Computed values

α-tin monoxide, F(O)–Y(Sn) | HSE06 (remark: F_O–Y_Sn(+2) has rearranged away from the named sites) | metastable (+1/+2) level's depth below the conduction band minimum: 0.24 eV
ordered Mg0.125Zn0.875O [Cm], Cl(O), site 2a at 0.28 0 0.67, in the growth that favours it most | r2SCAN with HSE06 band edges (remark: further charges may be stable) | ΔH_f (E_F = E_VBM + E_g/2): -0.46 eV
manganese(IV) sulfate [C2/m], at 300 K | r2SCAN+U+rVV10 | median heat-carrier speed in the most thermally conductive direction: 4.2 km/s | median heat-carrier lifetime in the most thermally conductive direction: 3.2 ps
Ni3Ga [P63/mmc] | r2SCAN with spin–orbit coupling | magnetocrystalline anisotropy coefficient: 0.35 MJ/m³ | MCA energy: 0.032 meV per magnetic atom
Mg2Ru5B4 [Pbam] | r2SCAN | lowest of the three principal unscreened plasma energies: 2.44 eV
AuSc5Se4 [I4/m], 197Au Mössbauer spectrum | r2SCAN | Au Mössbauer ΔE_Q: -1.48 mm/s | principal component of the electric field gradient at the gold site: -14.0 ×10²¹ V/m² | EFG asymmetry (Au): 0.00
BaAlSi5O2N7 [P1] | r2SCAN | per-axis rms displacement of Ba atoms from equilibrium at 298 K: 0.113 Å | per-axis rms displacement of Al atoms from equilibrium at 298 K: 0.059 Å | per-axis rms displacement of Si atoms from equilibrium at 298 K: 0.055 Å | per-axis rms displacement of O atoms from equilibrium at 298 K: 0.083 Å | per-axis rms displacement of N atoms from equilibrium at 298 K: 0.072 Å
RuRh2IrGa4 [R-3m] | r2SCAN | principal component of the electric field gradient at the iridium site: 2.62 ×10²¹ V/m² | EFG asymmetry (Ir): 0.00 | modulus of the iridium nuclear quadrupole coupling e²Qq/h: 51.7 MHz | highest ν_NQR(Ir): 25.9 MHz